According to SG4, hexagonal SnZrHfN (P-6m2) has a density of states within about 0.4 eV of the Fermi level of 0.443 states/eV per atom.
At the DFT-HSE06 level, a neutral vacancy on the S sublattice (V_S) in trigonal Hf6NS (P-31c) (32-atom simulation cell) shows a density of states within about 0.4 eV of the Fermi level of 0.412 states/eV per atom.
At the vdW-DF-cx level, Ca2LaN2 (C2/m) shows a density of states within about 0.4 eV of the Fermi level of 0.209 states/eV per atom.
According to DFT-PBEsol, tetragonal ordered Fe3Ge0.5Si0.5 (P4/mmm) has a density of states within about 0.4 eV of the Fermi level of 0.945 states/eV per atom, a spin polarisation near the Fermi level of -50.40 % and a largest spin moment on one atom of 2.130 μB.
At the HLE17 level, a neutral vacancy on the Ta sublattice (V_Ta) (site 2 of 3) in orthorhombic Ru2W2NbTa3 (Pmm2) (32-atom simulation cell) shows a density of states within about 0.4 eV of the Fermi level of 0.666 states/eV per atom.
At the DFT-HSE06 level, a neutral Ir-on-Ge antisite (site 3 of 3) in La2Ir3RhGe4 (P-4m2) (30-atom cell) shows a density of states within about 0.4 eV of the Fermi level of 0.384 states/eV per atom.
At the DFT-HSE06 level, Si substituting for Al (12-fold site) in Pd5Al6 (C2/m) (1 in 30) shows a density of states within about 0.4 eV of the Fermi level of 0.254 states/eV per atom.
At the DFT (LDA) level, CaCuO2 (P4/mmm) shows a density of states within about 0.4 eV of the Fermi level of 0.197 states/eV per atom.
At the r2SCAN+SOC level, La at the Ta position (La_Ta) in A15 SnTa3 (1/24 substitution) shows a density of states within about 0.4 eV of the Fermi level of 0.869 states/eV per atom.
According to HISS, Ti3Zn3N (Fd-3m) has a density of states within about 0.4 eV of the Fermi level of 0.473 states/eV per atom.
According to DFT-r2SCAN, rhombohedral ordered In0.75Al0.25As (R-3m) has a density of states within about 0.4 eV of the Fermi level of 0.441 states/eV per atom.
According to DFT-PBEsol, orthorhombic Co2Y5Si (Fmmm) has a density of states within about 0.4 eV of the Fermi level of 1.026 states/eV per atom.
At the DFT-HSE06 level, a neutral vacancy on the C sublattice (V_C) (site 1 of 6) in triclinic GeSi3C3Sn (P1) (32-atom simulation cell) shows a density of states within about 0.4 eV of the Fermi level of 0.118 states/eV per atom.
According to DFT-HSE06, S at the C position (S_C) in AlTi2C MAX phase (P63/mmc) (1/8 substitution) has a density of states within about 0.4 eV of the Fermi level of 0.320 states/eV per atom.
At the DFT-PBEsol level, Zr substituting for Sc (next to 1 As, 3 P and 2 S) in Sc6As2P3S (P-1) (1 in 18) shows a density of states within about 0.4 eV of the Fermi level of 0.242 states/eV per atom.
According to DFT-r2SCAN, S at the N position (S_N) (next to 3 V and 3 Zr) in rhombohedral VTi2Zr2N5 (R3m) (1/20 substitution) has a density of states within about 0.4 eV of the Fermi level of 0.379 states/eV per atom.
According to DFT-r2SCAN, Ru at the Fe position (Ru_Fe) in tetragonal Fe4ScP2 (P42/mnm) (1/16 substitution) has a density of states within about 0.4 eV of the Fermi level of 0.588 states/eV per atom, a spin polarisation near the Fermi level of -22.54 %, a net spin moment of the cell of 35.94 μB and a largest spin moment on one atom of 2.684 μB.
At the DFT-PBEsol level, a substitutional Ru dopant (Ru_Nb) in body-centered cubic niobium metal (1/32 substitution) shows a density of states within about 0.4 eV of the Fermi level of 1.305 states/eV per atom.
At the r2SCAN+rVV10 level, Ag at the Pd position (Ag_Pd) in δ-Al3Pd2 (3.57% Ag doping) shows a density of states within about 0.4 eV of the Fermi level of 0.216 states/eV per atom.
According to DFT-HSE06, a neutral vacancy on the Au sublattice (V_Au) (4-fold site) in tetragonal SnZn4Au3Sr2 (P-4m2) (30-atom simulation cell) has a density of states within about 0.4 eV of the Fermi level of 0.371 states/eV per atom.
At the DFT-HSE06 level, monoclinic ordered Zr0.5Ti0.5N (C2) shows a density of states within about 0.4 eV of the Fermi level of 0.316 states/eV per atom.
At the DFT-PBEsol level, a neutral Hf antisite on the vanadium site (Hf_V) in rhombohedral CoV3Hf2 (R-3m) (24-atom simulation cell) shows a density of states within about 0.4 eV of the Fermi level of 1.032 states/eV per atom.
According to DFT-PBEsol, tetragonal Zn2PdNi11Mo2 (I4/mmm) has a density of states within about 0.4 eV of the Fermi level of 0.750 states/eV per atom and an energy of mixing from MoPd6Zn and MoNi6Zn in the P4/mmm structure of 41.55 meV/atom.
At the BEEF-vdW level, tetragonal Ni2YbSi2 (I4/mmm) shows a density of states within about 0.4 eV of the Fermi level of 0.614 states/eV per atom.